First-principles data

Calculations on the reaction O-H* + Hf(OtBu)4 → O-Hf(OtBu)3* + tBuOH (Hf(OtBu)4 = tetrakis(tert-butoxo)hafnium) at a full inhibitor layer of ethanol (bound by EtOH + OH* → C2H5O* + H2O; 5.9 per nm²) on amorphous HfO2 surface bearing 6.7 OH groups per nm² (in-plane cell area 1.19 nm²) with optB88-vdW//r2SCAN+rVV10 (remark: not checked against measurements; a lower path may exist; crowded by its periodic images; from a constrained structure, not a true saddle; one patch of a glass that a learned potential made) yield an energy barrier with respect to the adsorbed state of 5.84 eV. With rev-vdW-DF2//r2SCAN+rVV10, we obtain for the etch step (*O)(*Si)(*SiH)SiF + HF(g) → (*Si)(*SiH)SiF2···*OH (HF adding across the Si-O back bond; O inserted in one of its back bonds) on Si(100)-2×1 with the dangling bond of every dimer atom saturated by one H (A_cell = 1.18 nm²) (remark: r2SCAN+rVV10 missed its lab check on barriers) a reaction barrier measured from the adsorbed initial state of 1.05 eV, a transition-state energy relative to the separated reactants of 0.66 eV and an Ea,rev of 0.32 eV. With rev-vdW-DF2//r2SCAN+rVV10, we obtain for the reaction O-H* + AlHMe2 → O-AlHMe* + CH4 (AlHMe2 = hydridodimethylaluminium) on methylated amorphous SiO2 (a model of SiOCH), with 2.8 Si-CH3 and 1.4 OH per nm² (1.45 nm² cell) (remark: r2SCAN+rVV10 missed its lab check on barriers; one patch of a glass that a learned potential made; the slab may have a lower form) an energy barrier with respect to the adsorbed state of 0.51 eV and a transition-state energy relative to the separated reactants of -0.49 eV. With rev-vdW-DF2//r2SCAN+rVV10, we obtain for the reaction H* + H* → H2(g) (recombinative desorption) at neighbouring atoms of two dimers in one row (Si-H and Si-H) on otherwise clean 2×1-reconstructed Si(001) with the first atom's dimer partner replaced by one P atom (in-plane supercell area 2.36 nm²) (remark: r2SCAN+rVV10 missed its lab check on barriers; a bare dimer is flat rather than buckled in some state) a forward reaction barrier, Ea,fwd of 1.99 eV and a reverse activation energy from the adsorbed products of 0.18 eV. With HSE06-D3(BJ)//r2SCAN+rVV10, we obtain for the reaction O-Ti(NMe2)3* + H2O → O-Ti(NMe2)2(OH)* + HNMe2 (co-reactant's ligand exchange; following O-H* + Ti(NMe2)4 → O-Ti(NMe2)3* + HNMe2; the grafted Ti is bonded to one O of the surface) on anatase TiO2(001) with a terminal hydroxyl coverage of 4.7 OH/nm² (in-plane supercell area 1.28 nm²) (remark: r2SCAN+rVV10 missed its lab check on barriers; a barrierless path may exist; a higher saddle may lie on the way; a lower path may exist) an activation energy with respect to the adsorbed reactant of 0.91 eV, a transition-state energy relative to the separated reactants of 0.23 eV and a reverse activation energy from the adsorbed products of 0.91 eV. With RPBE//r2SCAN+rVV10, we obtain for the reaction H* + H* → H2(g) (recombinative desorption) at the two atoms of one dimer (Si-H and Si-H) on H-covered Si(001)-2×1, with one Sn atom just under the site (2.36 nm² cell) (remark: r2SCAN+rVV10 missed its lab check on barriers) a forward reaction barrier, Ea,fwd of 2.44 eV and a reverse activation energy from the adsorbed products of 0.69 eV. With RPBE//r2SCAN+rVV10, we obtain for the etch step (*Ge)2(*GeH)GeH + HBr(g) → (*Ge)2(*GeH)GeBr + H2(g) (HBr replacing H) on Ge(100)-2×1 with the dangling bond of every dimer atom saturated by one H (A_cell = 1.28 nm²) (remark: r2SCAN+rVV10 missed its lab check on barriers; a lower path may exist) a reaction barrier measured from the adsorbed initial state of 0.99 eV, a transition-state energy relative to the separated reactants of 1.17 eV, a reverse activation energy relative to the adsorbed products of 1.76 eV and a ΔE_overall (maximum of later-state minus earlier-state energy, incl. desorption) of 1.17 eV. Calculations on the etch step (*Si)GeCl3 + HCl(g) → *SiH + GeCl4(g) (HCl breaking the last Ge-Si back bond; once the site has reacted with 2 Cl2) on Si0.5Ge0.5(100)-(2×1), with one Cl on each dimer atom (at a site where one Ge atom starts bonded to Cl at 2.17, Cl at 2.17, Cl at 2.17, Si at 2.52 Å, 1.22 nm² cell) with RPBE//r2SCAN+rVV10 (remark: r2SCAN+rVV10 missed its lab check on barriers; a barrierless path may exist; a higher saddle may lie on the way; includes the strain of a crowded layer; one random arrangement of the alloy; the saddle covers only a later part of the step) yield a reaction barrier with respect to the adsorbed reactant of -0.60 eV, a transition-state energy relative to the separated reactants of -0.55 eV and a max_(i<j) (Ej − Ei) along the reaction path, including desorption of 0.04 eV. Calculations on the etch step *NH2 + *NH → *N + NH3(g) (NH3 forming from NH2 and a neighbouring NH; once the site has reacted with 3 HCl) on bare GaN(10-10) (0.99 nm² cell) with RPBE//r2SCAN+rVV10 (remark: not checked against measurements; the initial surface may have a lower form) yield a kinetic barrier of 2.92 eV and a reverse activation energy relative to the adsorbed products of 0.61 eV. With HSE06-D3(BJ)//r2SCAN+rVV10, we obtain for the reaction OH* + Hacac → acac* + H2O (Hacac = acetylacetone (enol)) on amorphous Al2O3 surface bearing 7.2 OH groups per nm² (in-plane cell area 1.11 nm²) (remark: r2SCAN+rVV10 missed its lab check on barriers; one patch of a glass that a learned potential made; the slab has a lower form) an energy barrier with respect to the adsorbed state of 0.63 eV and a transition-state energy relative to the separated reactants of -0.76 eV. Calculations on the reaction benzotriazole → C6H4N3* + H* (by N-H scission, with the H going to the surface's N) on bare TiN(100) surface (in-plane cell area 1.16 nm²) with rev-vdW-DF2//r2SCAN+rVV10 (remark: r2SCAN+rVV10 missed its lab check on barriers) yield an energy barrier with respect to the adsorbed state of 0.47 eV and a transition-state energy relative to the separated reactants of -0.83 eV. Calculations on the reaction triazole → C2H3N3* (with its ring open; triazole = 1,2,4-triazole) on bare Mo(110) (1.12 nm² cell) with optB88-vdW//r2SCAN+rVV10 (remark: r2SCAN+rVV10 missed its lab check on barriers) yield an energy barrier with respect to the adsorbed state of 0.28 eV and a transition-state energy relative to the separated reactants of -1.76 eV. With HSE06-D3(BJ)//r2SCAN+rVV10, we obtain for the ligand transfer O* + SOCl2 → O-SOCl* + Cl*, which hands Cl to a top Mo atom (originally bonded to 6 O) on unmodified α-MoO3(010) surface (1.29 nm² slab cell) (remark: not checked against measurements; a lower path may exist; the slab may be too thin) a reaction barrier with respect to the adsorbed reactant of 2.17 eV, a transition-state energy relative to the separated reactants of 1.86 eV, a reverse reaction barrier of 0.43 eV and an effective barrier, defined as the largest rise from any state to a later state of 2.17 eV. Calculations on the reaction MoCl5 → MoCl4* + Cl* (dissociative adsorption) on pristine W(110) surface (in-plane supercell area 1.13 nm²) with r2SCAN+rVV10 (remark: this method missed its lab check on barriers; no saddle was found) yield an activation energy from the start of the reaction path of 0.00 eV. With rev-vdW-DF2//r2SCAN+rVV10, we obtain for the etch step *Rh + *Cl → RhCl(g) (the Rh is an adatom, and takes Cl from the terrace) on Rh(111) with a terrace Cl coverage of 1.0 nm⁻² (0.99 nm² slab cell) (remark: not checked against measurements; its electronic state is in doubt; r2SCAN+rVV10's magnetism here may be an artefact) a ΔE‡ of 0.25 eV and a reverse activation energy from the adsorbed products of 0.27 eV. With r2SCAN+rVV10, we obtain for the reaction O-H* + Hf(MeCp)2Me(OMe) → O-Hf(MeCp)2Me* + MeOH (Hf(MeCp)2Me(OMe) = methoxo(methyl)bis(methylcyclopentadienyl)hafnium) on β-Si3N4(0001) surface terminated with 6.0 OH nm⁻² and 6.0 NH nm⁻² (in-plane cell area 1.50 nm²) (remark: this method missed its lab check on barriers; the slab has a lower form) an energy barrier with respect to the adsorbed state of 0.78 eV and a transition-state energy relative to the separated reactants of -0.33 eV. Calculations on the ligand transfer F* + Ga(NMe2)3 → NMe2* + GaF(NMe2)2, which hands NMe2 to a top Hf atom (originally bonded to 6 F) on HfF4 (100) (1.52 nm² slab cell) with r2SCAN+rVV10 (remark: this method missed its lab check on barriers; a higher saddle may lie on the way; a lower path may exist) yield a reaction barrier with respect to the adsorbed reactant of 0.80 eV, a transition-state energy relative to the separated reactants of -1.97 eV, a reverse activation energy from the adsorbed products of 0.23 eV and a max_(i<j) (Ej − Ei) along the reaction path, including desorption of 2.72 eV. Calculations on the reaction Ta(NtBu)(NMe2)3 → C10H26N4Ta* + H* (by C-H scission; Ta(NtBu)(NMe2)3 = (tert-butylimido)tris(dimethylamido)tantalum) on pristine Ru(0001) (in-plane cell area 1.01 nm²) with optB88-vdW//r2SCAN+rVV10 (remark: r2SCAN+rVV10 missed its lab check on barriers; crowded by its periodic images) yield an energy barrier with respect to the adsorbed state of 0.66 eV and a transition-state energy relative to the separated reactants of -2.67 eV. With r2SCAN+rVV10, we obtain for the etch step HF(g) → F (on 2 Cu) + H (on 3 Cu) (HF breaking its H-F bond) on pristine Cu(110) surface (1.08 nm² slab cell) (remark: not checked against measurements) a reaction barrier with respect to the adsorbed reactant of 0.38 eV, a transition-state energy relative to the separated reactants of 0.03 eV and a reverse reaction barrier of 1.05 eV. With HSE06-D3(BJ)//r2SCAN+rVV10, we obtain for the reaction C2H4(g) → C2H4* (addition to dangling bonds; one C atom bonds to each site) at two neighbouring atoms of a step's edge (bare C and bare C) on H-covered 4H-SiC(0001) with bilayer steps, apart from the reacting sites (in-plane supercell area 2.62 nm²) (remark: r2SCAN+rVV10 missed its lab check on barriers; a spin crossing wasn't calculated; a structure isn't fully relaxed; its electronic state is in doubt) an activation energy with respect to the adsorbed reactant of 0.31 eV, a transition-state energy relative to the separated reactants of 0.00 eV, an Ea,rev of 3.48 eV and an energetic span of the reaction path (largest rise from any state to a later one) of 0.31 eV. Calculations on the reaction O-BCl2* + H2O → O-BCl(OH)* + HCl (co-reactant's ligand exchange; following O-H* + BCl3 → O-BCl2* + HCl; the grafted B is bonded to one O and one OH of the surface) on amorphous InGaZnO4 with 6.9 OH groups per square nanometer (in-plane supercell area 1.16 nm²) with r2SCAN+rVV10 (remark: this method missed its lab check on barriers; one patch of a glass that a learned potential made; the barrier may be largely the molecule's release from another site; the saddle covers only part of the step; the saddle may be that of another motion) yield an activation energy with respect to the adsorbed reactant of 0.57 eV, a transition-state energy relative to the separated reactants of -0.54 eV and a ΔE‡_overall, largest rise from any state to a subsequent one, desorption step included of 1.12 eV. With rev-vdW-DF2//r2SCAN+rVV10, we obtain for the reaction MoCl5 → MoCl4* + Cl* at a full inhibitor layer of bis(dimethylamino)dimethylsilane (bound by SiMe2(NMe2)2 → SiC6H17N2* + ½ H2; 0.7 per nm²) on bare Co(0001) (1.47 nm² cell) (remark: not checked against measurements; its electronic state is in doubt; other bonds change too) an energy barrier with respect to the adsorbed state of -0.06 eV.